rev-vdW-DF2 on r²SCAN+rVV10 geometries gives one N2 molecule in amorphous SnO2 (at one cell's bottleneck, in a ring of 5 Sn and 5 O atoms, centred 1.64 Å from the nearest atom of the undisturbed glass, closest contact N to O 2.26 Å) (remark: not checked against measurements; a learned potential made the glass; bonds of the glass change; for the intact gas, which may also react with the glass) a permeation barrier (highest point on the lowest-barrier path through the glass, relative to the free gas) of 4.18 eV and a diffusion barrier (highest point on the lowest-barrier path through the glass, relative to the lowest-energy site) of 4.07 eV. r²SCAN+rVV10 predicts that one He atom in amorphous-phase GeSe2 (diffusion bottleneck in a single cell, its center 2.21 Å from the closest atom of the guest-free glass, closest contact d(He–Se) = 2.81 Å) (remark: not checked against measurements; a learned potential made the glass) has a permeation barrier (highest point on the lowest-barrier path through the glass, relative to the free gas) of 0.32 eV, a diffusion barrier (highest point on the lowest-barrier path through the glass, relative to the lowest-energy site) of 0.35 eV and a ZPE correction to the permeation barrier of 0.04 eV. PBE0-D3(BJ) on r²SCAN+rVV10 geometries gives one Kr atom in amorphous-phase Nb2O5 (at one cell's bottleneck, in a ring of 5 Nb and 5 O atoms, centred 1.97 Å from the nearest atom of the undisturbed glass, closest contact Kr to O 2.53 Å) (remark: not checked against measurements; a learned potential made the glass; bonds of the glass change; one of the path's saddles is unconfirmed, so the barrier may be too low) a permeation barrier (highest point on the lowest-barrier path through the glass, relative to the free gas) of 3.90 eV and a diffusion barrier (highest point on the lowest-barrier path through the glass, relative to the lowest-energy site) of 3.59 eV. r²SCAN on r²SCAN+rVV10 geometries gives one N2 molecule in amorphous InGaZnO4 (at one cell's bottleneck, centred 0.66 Å from the nearest atom of the undisturbed glass, closest contact N to Zn 2.24 Å) (remark: not checked against measurements; a learned potential made the glass; bonds of the glass change; one of the path's saddles is unconfirmed, so the barrier may be too low; a lower path may be missing) a permeation barrier (highest point on the lowest-barrier path through the glass, relative to the free gas) of 3.98 eV and a diffusion barrier (highest point on the lowest-barrier path through the glass, relative to the lowest-energy site) of 2.47 eV. r²SCAN+rVV10 gives one H2 molecule in Si-rich a-SiN:H with 13 at.% H (Si52N56H16 model) (at one cell's bottleneck, in a ring of 9 Si and 5 N atoms, centred 1.3 Å from the nearest atom of the undisturbed glass, closest contact H to H 1.91 Å) (remark: not checked against measurements; the glass is a bond-switching model) a permeation barrier (highest point on the lowest-barrier path through the glass, relative to the free gas) of 1.19 eV, a diffusion barrier (highest point on the lowest-barrier path through the glass, relative to the lowest-energy site) of 1.33 eV and a ZPE correction to the permeation barrier of 0.15 eV. rev-vdW-DF2 on r²SCAN+rVV10 geometries gives one H2O molecule in amorphous GeSe (remark: not checked against measurements; a learned potential made the glass; in some cells a lower path may be missing, or what the saddle joins is unconfirmed, or the barrier is only a lower bound for its path) a gas permeation barrier, taken as the maximum insertion energy along the easiest path through the glass with respect to the free gas (median of 5 supercells) of 0.78 eV and a median Ea for diffusion (highest transition state on the easiest route through the glass vs. the most stable site, n = 5 cells) of 1.13 eV. rev-vdW-DF2 on r²SCAN+rVV10 geometries gives one He atom in amorphous TiSi2O6 (at one cell's bottleneck, in a ring of 1 Ti, 7 Si and 8 O atoms, centred 1.73 Å from the nearest atom of the undisturbed glass, closest contact He to O 2.40 Å) (remark: not checked against measurements; a learned potential made the glass) a permeation barrier (highest point on the lowest-barrier path through the glass, relative to the free gas) of 0.32 eV and a diffusion barrier (highest point on the lowest-barrier path through the glass, relative to the lowest-energy site) of 0.37 eV. rev-vdW-DF2 on r²SCAN+rVV10 geometries gives one Ar atom in amorphous-phase GeO2 (remark: not checked against measurements; a learned potential made the glass) a gas permeation barrier, taken as the maximum insertion energy along the easiest path through the glass with respect to the free gas (median of 5 supercells) of 1.06 eV and a median Ea for diffusion (highest transition state on the easiest route through the glass vs. the most stable site, n = 5 cells) of 1.28 eV. rev-vdW-DF2 on r²SCAN+rVV10 geometries predicts that one Ar atom in amorphous-phase Na2Si2O5 (at one cell's bottleneck, in a ring of 2 Na, 4 Si and 6 O atoms, centred 2.14 Å from the nearest atom of the undisturbed glass, closest contact Ar to O 2.58 Å) (remark: not checked against measurements; a learned potential made the glass) has a permeation barrier (highest point on the lowest-barrier path through the glass, relative to the free gas) of 1.88 eV and a diffusion barrier (highest point on the lowest-barrier path through the glass, relative to the lowest-energy site) of 2.04 eV. PBE0-D3(BJ) on r²SCAN+rVV10 geometries gives one NO molecule in amorphous-phase As2Se3 (remark: not checked against measurements; a learned potential made the glass; the search can miss sites where the gas takes an electron or reacts; in some cells a lower path may be missing, or what the saddle joins is unconfirmed, or the gas is partly an ion, which semilocal DFT favours, or the gas only turns or shifts at the saddle, or the barrier is only a lower bound for its path) a gas permeation barrier, taken as the maximum insertion energy along the easiest path through the glass with respect to the free gas (median of 5 supercells) of 0.61 eV and a median Ea for diffusion (highest transition state on the easiest route through the glass vs. the most stable site, n = 5 cells) of 0.77 eV. r²SCAN+rVV10 gives one H2O molecule in borosilicate glass with four B to 15 Si (modelled as Si30B8O72) (at one cell's bottleneck, in a ring of 6 Si, 2 B and 8 O atoms, centred 2.18 Å from the nearest atom of the undisturbed glass, closest contact H to O 1.62 Å) (remark: not checked against measurements; the glass is a bond-switching model) a permeation barrier (highest point on the lowest-barrier path through the glass, relative to the free gas) of 0.35 eV, a diffusion barrier (highest point on the lowest-barrier path through the glass, relative to the lowest-energy site) of 0.95 eV and a ZPE correction to the permeation barrier of 0.12 eV. r²SCAN on r²SCAN+rVV10 geometries predicts that one H2 molecule in amorphous Y2O3 (at one cell's bottleneck, in a ring of 5 Y and 5 O atoms, centred 1.3 Å from the nearest atom of the undisturbed glass, closest contact H to O 1.81 Å) (remark: not checked against measurements; a learned potential made the glass; bonds of the glass change; for the intact gas, which may also react with the glass) has a permeation barrier (highest point on the lowest-barrier path through the glass, relative to the free gas) of 1.65 eV and a diffusion barrier (highest point on the lowest-barrier path through the glass, relative to the lowest-energy site) of 1.59 eV. r²SCAN on r²SCAN+rVV10 geometries gives one triplet O2 molecule in amorphous HfAl2O5 (at one cell's bottleneck, centred 1.74 Å from the nearest atom of the undisturbed glass, closest contact O to Al 1.92 Å) (remark: not checked against measurements; a learned potential made the glass; bonds of the glass change; the search can miss sites where the gas takes an electron or reacts; for the intact gas, which may also react with the glass; what the saddle joins is unconfirmed; the gas is partly an ion, which semilocal DFT favours; some of the gas's spin passes to the glass; one of the path's saddles is unconfirmed, so the barrier may be too low; a lower path may be missing; the top is approximate, as no saddle converged) a permeation barrier (highest point on the lowest-barrier path through the glass, relative to the free gas) of 4.59 eV and a diffusion barrier (highest point on the lowest-barrier path through the glass, relative to the lowest-energy site) of 4.05 eV. r²SCAN+rVV10 predicts that one He atom in amorphous-phase Hf2Si2O5N2 (at one cell's bottleneck, in a ring of 2 Hf, 2 Si, 2 N and 2 O atoms, centred 1.84 Å from the nearest atom of the undisturbed glass, closest contact He to O 2.06 Å) (remark: not checked against measurements; a learned potential made the glass) has a permeation barrier (highest point on the lowest-barrier path through the glass, relative to the free gas) of 1.64 eV and a ZPE correction to the permeation barrier of 0.09 eV. r²SCAN on r²SCAN+rVV10 geometries gives one Kr atom in amorphous Zr2Al2O7 (at one cell's bottleneck, in a ring of 2 Al, 3 Zr and 5 O atoms, centred 1.44 Å from the nearest atom of the undisturbed glass, closest contact Kr to O 2.47 Å) (remark: not checked against measurements; a learned potential made the glass; bonds of the glass change; a lower path may be missing) a permeation barrier (highest point on the lowest-barrier path through the glass, relative to the free gas) of 7.60 eV and a diffusion barrier (highest point on the lowest-barrier path through the glass, relative to the lowest-energy site) of 4.44 eV. r²SCAN on r²SCAN+rVV10 geometries gives one NH3 molecule in SiOₓ (amorphous, x = 1.5, cell formula Si44O66) (at one cell's bottleneck, in a ring of 8 Si and 7 O atoms, centred 1.72 Å from the nearest atom of the undisturbed glass, closest contact H to O 1.90 Å) (remark: not checked against measurements; the glass is a bond-switching model; for the intact gas, which may also react with the glass) a permeation barrier (highest point on the lowest-barrier path through the glass, relative to the free gas) of 0.92 eV and a diffusion barrier (highest point on the lowest-barrier path through the glass, relative to the lowest-energy site) of 1.38 eV. PBE0-D3(BJ) on r²SCAN+rVV10 geometries gives one H2O molecule in hydrogenated amorphous SiCN with 21 atomic percent hydrogen (simulated as Si46N32C26H28) (at one cell's bottleneck, in a ring of 8 Si, 4 C and 4 N atoms, centred 1.68 Å from the nearest atom of the undisturbed glass, closest contact H to N 1.52 Å) (remark: not checked against measurements; the glass is a bond-switching model; for the intact gas, which may also react with the glass) a permeation barrier (highest point on the lowest-barrier path through the glass, relative to the free gas) of 0.56 eV and a diffusion barrier (highest point on the lowest-barrier path through the glass, relative to the lowest-energy site) of 1.25 eV. rev-vdW-DF2 on r²SCAN+rVV10 geometries gives one N2 molecule in amorphous-phase Al3O3N (at one cell's bottleneck, in a ring of 5 Al, 1 N and 4 O atoms, centred 1.27 Å from the nearest atom of the undisturbed glass, closest contact N to Al 2.04 Å) (remark: not checked against measurements; a learned potential made the glass; bonds of the glass change; for the intact gas, which may also react with the glass; the gas is partly an ion, which semilocal DFT favours; one of the path's saddles is unconfirmed, so the barrier may be too low; a lower path may be missing) a permeation barrier (highest point on the lowest-barrier path through the glass, relative to the free gas) of 5.36 eV and a diffusion barrier (highest point on the lowest-barrier path through the glass, relative to the lowest-energy site) of 2.99 eV. r²SCAN+rVV10 gives one Ar atom in amorphous-phase LaAlO3 (at one cell's bottleneck, in a ring of 4 Al, 2 La and 6 O atoms, centred 1.13 Å from the nearest atom of the undisturbed glass, closest contact Ar to O 2.59 Å) (remark: not checked against measurements; a learned potential made the glass; bonds of the glass change) a permeation barrier (highest point on the lowest-barrier path through the glass, relative to the free gas) of 3.59 eV and a ZPE correction to the permeation barrier of 0.03 eV. PBE0-D3(BJ) on r²SCAN+rVV10 geometries gives one Ne atom in amorphous-phase MgAl2O4 (at one cell's bottleneck, in a ring of 2 Al, 2 Mg and 4 O atoms, centred 1.86 Å from the nearest atom of the undisturbed glass, closest contact Ne to Al 2.13 Å) (remark: not checked against measurements; a learned potential made the glass) a permeation barrier (highest point on the lowest-barrier path through the glass, relative to the free gas) of 2.43 eV and a diffusion barrier (highest point on the lowest-barrier path through the glass, relative to the lowest-energy site) of 2.26 eV. r²SCAN on r²SCAN+rVV10 geometries predicts that one Ar atom in amorphous-phase La2Si2O7 (at one cell's bottleneck, in a ring of 3 La, 2 Si and 5 O atoms, centred 1.73 Å from the nearest atom of the undisturbed glass, closest contact Ar to La 2.68 Å) (remark: not checked against measurements; a learned potential made the glass; bonds of the glass change; one of the path's saddles is unconfirmed, so the barrier may be too low) has a permeation barrier (highest point on the lowest-barrier path through the glass, relative to the free gas) of 2.89 eV and a diffusion barrier (highest point on the lowest-barrier path through the glass, relative to the lowest-energy site) of 1.95 eV. r²SCAN+rVV10 predicts that one Cl2 molecule in amorphous-phase Si4O5N2 (at one cell's bottleneck, in a ring of 7 Si, 3 N and 4 O atoms, centred 2.13 Å from the nearest atom of the undisturbed glass, closest contact Cl to O 2.57 Å) (remark: not checked against measurements; a learned potential made the glass; for the intact gas, which may also react with the glass) has a permeation barrier (highest point on the lowest-barrier path through the glass, relative to the free gas) of 4.25 eV, a diffusion barrier (highest point on the lowest-barrier path through the glass, relative to the lowest-energy site) of 4.21 eV and a ZPE correction to the permeation barrier of 0.06 eV. r²SCAN on r²SCAN+rVV10 geometries gives one Ar atom in amorphous-phase Ta3N5 (at one cell's bottleneck, in a ring of 5 Ta and 5 N atoms, centred 1.58 Å from the nearest atom of the undisturbed glass, closest contact Ar to N 2.49 Å) (remark: not checked against measurements; a learned potential made the glass; bonds of the glass change; a lower path may be missing) a permeation barrier (highest point on the lowest-barrier path through the glass, relative to the free gas) of 6.87 eV and a diffusion barrier (highest point on the lowest-barrier path through the glass, relative to the lowest-energy site) of 5.33 eV. r²SCAN+rVV10 gives one HF molecule in amorphous SiO2 (at one cell's bottleneck, in a ring of 9 Si and 9 O atoms, centred 2.34 Å from the nearest atom of the undisturbed glass, closest contact H to O 1.68 Å) (remark: not checked against measurements; a learned potential made the glass) a permeation barrier (highest point on the lowest-barrier path through the glass, relative to the free gas) of -0.03 eV, a diffusion barrier (highest point on the lowest-barrier path through the glass, relative to the lowest-energy site) of 0.46 eV and a ZPE correction to the permeation barrier of 0.08 eV. rev-vdW-DF2 on r²SCAN+rVV10 geometries predicts that one Kr atom in amorphous-phase MgSiO3 (at one cell's bottleneck, in a ring of 4 Mg, 3 Si and 7 O atoms, centred 1.56 Å from the nearest atom of the undisturbed glass, closest contact Kr to O 2.58 Å) (remark: not checked against measurements; a learned potential made the glass; bonds of the glass change; a lower path may be missing) has a permeation barrier (highest point on the lowest-barrier path through the glass, relative to the free gas) of 3.78 eV and a diffusion barrier (highest point on the lowest-barrier path through the glass, relative to the lowest-energy site) of 2.72 eV. rev-vdW-DF2 on r²SCAN+rVV10 geometries predicts that one H2O molecule in amorphous GeS2 (at one cell's bottleneck, in a ring of 9 Ge and 9 S atoms, centred 2.72 Å from the nearest atom of the undisturbed glass, closest contact H to S 2.31 Å) (remark: not checked against measurements; a learned potential made the glass; a lower path may be missing) has a permeation barrier (highest point on the lowest-barrier path through the glass, relative to the free gas) of -0.13 eV and a diffusion barrier (highest point on the lowest-barrier path through the glass, relative to the lowest-energy site) of 0.34 eV. PBE0-D3(BJ) on r²SCAN+rVV10 geometries gives one Ne atom in amorphous ZrSiO4 (at one cell's bottleneck, in a ring of 5 Zr and 5 O atoms, centred 1.6 Å from the nearest atom of the undisturbed glass, closest contact Ne to O 2.31 Å) (remark: not checked against measurements; a learned potential made the glass; bonds of the glass change) a permeation barrier (highest point on the lowest-barrier path through the glass, relative to the free gas) of 1.02 eV and a diffusion barrier (highest point on the lowest-barrier path through the glass, relative to the lowest-energy site) of 1.09 eV. PBE0-D3(BJ) on r²SCAN+rVV10 geometries gives one Ne atom in amorphous-phase Ta2O5 (at one cell's bottleneck, in a ring of 5 Ta and 5 O atoms, centred 1.49 Å from the nearest atom of the undisturbed glass, closest contact Ne to O 2.24 Å) (remark: not checked against measurements; a learned potential made the glass; bonds of the glass change; the barrier is only a lower bound for its path; the top is approximate, as no saddle converged) a permeation barrier (highest point on the lowest-barrier path through the glass, relative to the free gas) of 1.86 eV and a diffusion barrier (highest point on the lowest-barrier path through the glass, relative to the lowest-energy site) of 1.99 eV.